Boltzmann equation in r²SCAN+U+rVV10 predicts that MoOF3 (Cm) has a share of the lattice thermal conductivity that is tunnelling between modes at 300 K by the Boltzmann equation in r2SCAN+U of 7.79 % and a mean width of the phonons, as a share of their frequency, in r2SCAN+U with dispersion forces at 300 K of 2.6 %.
Boltzmann equation in r²SCAN+U predicts that WSi2O6 (C2/c) has a share of the lattice thermal conductivity that is tunnelling between modes at 300 K by the Boltzmann equation in r2SCAN+U of 6.83 % and a mean width of the phonons, as a share of their frequency, at 300 K by the Boltzmann equation in r2SCAN+U of 1.79 %.
Boltzmann equation in r²SCAN+U gives Mn4Sr7O13 (P2_1/c) a share of the lattice thermal conductivity that is tunnelling between modes at 300 K by the Boltzmann equation in r2SCAN+U of 24.71 % and a mean width of the phonons, as a share of their frequency, at 300 K by the Boltzmann equation in r2SCAN+U of 2.71 %.
Boltzmann equation in r²SCAN+U+rVV10 predicts that beta-TiCl3 has a share of the lattice thermal conductivity that is tunnelling between modes at 300 K by the Boltzmann equation in r2SCAN+U of 2.00 % and a mean width of the phonons, as a share of their frequency, at 300 K by the Boltzmann equation in r2SCAN+U of 3.40 %.
Boltzmann equation in r²SCAN+U gives V2Cu5O8 (P2_1/c) a share of the lattice thermal conductivity that is tunnelling between modes at 300 K by the Boltzmann equation in r2SCAN+U of 21.88 % and a mean width of the phonons, as a share of their frequency, at 300 K by the Boltzmann equation in r2SCAN+U of 4.35 %.
Boltzmann equation in r²SCAN+U predicts that CaVP4O12 (C2/c) has a share of the lattice thermal conductivity that is tunnelling between modes at 300 K by the Boltzmann equation in r2SCAN+U of 43.20 % and a mean width of the phonons, as a share of their frequency, in r2SCAN+U at 300 K of 5.6 %.
Boltzmann equation in r²SCAN+U+rVV10 predicts that VF4 (Pmna) has a share of the lattice thermal conductivity that is tunnelling between modes at 300 K by the Boltzmann equation in r2SCAN+U of 10.15 % and a mean width of the phonons, as a share of their frequency, in r2SCAN+U with dispersion forces at 300 K of 4.1 %.
Boltzmann equation in r²SCAN+U gives Cu5Cs3O4 (P2_1) a share of the lattice thermal conductivity that is tunnelling between modes at 300 K by the Boltzmann equation in r2SCAN+U of 39.79 %, a ratio of the best direction's lattice thermal conductivity to the worst's at 300 K by the Boltzmann equation in r2SCAN+U of 1.57, a lattice thermal conductivity in its worst direction at 300 K by the Boltzmann equation in r2SCAN+U of 0.34 W/(m K), a mean width of the phonons, as a share of their frequency, at 300 K by the Boltzmann equation in r2SCAN+U of 4.53 % and a mean lattice thermal conductivity in r2SCAN+U at 300 K of 0.45 W/(m K).